First-principles data

| formula | symmetry | method | result |
|---|---|---|---|
| C30H24Cl2N8O2 | P-1, triclinic | r²SCAN+rVV10 shifted to the HSE06 gap | refractive index at 589 nm at 38° to the c axis 1.59; RI at 589 nm (vibration direction 35° from b) 1.93; refractive index at 589 nm in a direction 36° from the a axis 2.07 |
| Cl2 H1 N1 O4 S2 | P21/c, monoclinic | r²SCAN+rVV10 shifted to the HSE06 gap | n(589 nm, E ⊥ ab) 1.65; real part of the refractive index for E ∥ a at 589 nm 1.69; b-axis refractive index at 589 nm 1.75 |